Simulation summary

Calculations on a pair made of La replacing Hf and an interstitial H atom in monoclinic HfO2 (P2_1/c) (total magnetic moment 1 μB for q = +1 and 0 μB for q = 0, metastable configuration at q = 0) with HSE06 hybrid DFT (remark: such energies were too low in their lab check) yield a vertical emission energy for radiative capture of an electron by the defect in charge state +1 of 3.60 eV.